Simulation summary

Within r2SCAN+U, Cr3W2O10 (P42nm) is found to have a net magnetic moment μ of 0.00 Bohr magnetons per atom.
Within r²SCAN, Fe3Co4Zn (P4/mbm, No. 127) is found to have a net magnetic moment μ of 1.88 Bohr magnetons per atom.
Li4OF2 (R-3m, No. 166) was studied in r²SCAN, where its net magnetic moment μ equals 0.00 Bohr magnetons per atom.
Within r2SCAN+U, SrPbLaFeO6 (P21) is found to have a net magnetic moment μ of 0.00 Bohr magnetons per atom.
Within r²SCAN, Rh32Be15Si17 (Im-3m, No. 229) is found to have a net magnetic moment μ of 0.00 Bohr magnetons per atom.
Within r²SCAN, ZrCoPd2 (P4_2/mmc, No. 131) is found to have a net magnetic moment μ of 0.41 Bohr magnetons per atom.
Within r²SCAN, Mo4C (P4/nmm, No. 129) is found to have a net magnetic moment μ of 0.00 Bohr magnetons per atom.
La8Fe4Ti4P3N12S (P4mm) was studied in r²SCAN, where its net magnetic moment μ equals 0.00 Bohr magnetons per atom.
TiMo3N4 (P-3m1, No. 164) was studied in r²SCAN, where its net magnetic moment μ equals 0.00 Bohr magnetons per atom.
Within r²SCAN, CaCrSi (P4/nmm, No. 129) is found to have a net magnetic moment μ of 0.00 Bohr magnetons per atom.
Within r2SCAN+rVV10, ZrSnSiO6 (C2/m, No. 12) is found to have a net magnetic moment μ of 0.00 Bohr magnetons per atom.
Ca2Fe2TaN5 (P-421m) was studied in r²SCAN, where its net magnetic moment μ equals 0.00 Bohr magnetons per atom.
Within r²SCAN, CaMg2Te3 (Pnma) is found to have a net magnetic moment μ of 0.00 Bohr magnetons per atom.
TiMo2Be9 (R-3m, No. 166) was studied in r²SCAN, where its net magnetic moment μ equals 0.00 Bohr magnetons per atom.
Within r2SCAN+U+rVV10, AgFeO(SeO3) (Pbca, No. 61) is found to have a net magnetic moment μ of 0.00 Bohr magnetons per atom.
Within r²SCAN, Ti3Mn2CuO (Fd-3m) is found to have a net magnetic moment μ of 0.00 Bohr magnetons per atom.
MgPtF5 (P1, No. 1) was studied in r²SCAN, where its net magnetic moment μ equals 0.00 Bohr magnetons per atom.
PrEuTiO4 (Pccn, No. 56) was studied in r2SCAN+U (remark: 4f moments left out; the magnetic order is undecided), where its net magnetic moment μ equals 0.00 Bohr magnetons per atom.
LuZn3WN5 (Ima2) was studied in r²SCAN, where its net magnetic moment μ equals 0.00 Bohr magnetons per atom.
Within r²SCAN, Th4PaPt4Cd (P4/m, No. 83) (remark: the magnetic order is undecided) is found to have a net magnetic moment μ of 0.12 Bohr magnetons per atom.
Within r²SCAN, Na2TcPb (P4/nmm, No. 129) is found to have a net magnetic moment μ of 0.00 Bohr magnetons per atom.
Within r²SCAN, Co2RuGa4 (P4/mmm) is found to have a net magnetic moment μ of 0.05 Bohr magnetons per atom.
Within r2SCAN+rVV10, ScIn5S4 (P3m1, No. 156) is found to have a net magnetic moment μ of 0.00 Bohr magnetons per atom.
Co5Ir2Ga (Amm2, No. 38) was studied in r²SCAN, where its net magnetic moment μ equals 1.35 Bohr magnetons per atom.
Mo4As3 (C2/m, No. 12) was studied in r²SCAN, where its net magnetic moment μ equals 0.00 Bohr magnetons per atom.
Within r2SCAN+rVV10, Cu2P2O7 (P-1) is found to have a net magnetic moment μ of 0.00 Bohr magnetons per atom.
Ba3La2Sb4 (P2_1/c, No. 14) was studied in r2SCAN+rVV10, where its net magnetic moment μ equals 0.00 Bohr magnetons per atom.
Sc3Si4Bi3 (Pmmn) was studied in r2SCAN+rVV10, where its net magnetic moment μ equals 0.00 Bohr magnetons per atom.
Within r²SCAN, Si3N4 (I-42m, No. 121) is found to have a net magnetic moment μ of 0.00 Bohr magnetons per atom.
Within r²SCAN, BaYCuO3 (P2/c, No. 13) is found to have a net magnetic moment μ of 0.00 Bohr magnetons per atom.
NaSr2ReO6 (P2_1/c, No. 14) was studied in r²SCAN, where its net magnetic moment μ equals 0.00 Bohr magnetons per atom.
Al9P (P4/mmm, No. 123) was studied in r²SCAN, where its net magnetic moment μ equals 0.00 Bohr magnetons per atom.